reduced-density amorphous InGaZnO₄ (ρ = 4.75 g cm⁻³), O atom (of a hydroxyl; neighbours In at 2.06 Å (which has 4 O), In at 2.30 Å (5 O); H at 0.968 Å; 0.97 Å from the defect) at interstitial H (charge +1; as a hydroxyl; nearest metals In at 2.6 Å, In at 2.6 Å, Zn at 3.7 Å, Zn at 3.7 Å and Zn at 3.8 Å) | DFT (r2SCAN) (remark: such values missed their lab check; a learned potential made the glass) | ¹⁷O quadrupole coupling C_Q (eQV_zz/h): 7.84 MHz | electric field gradient asymmetry parameter: 0.67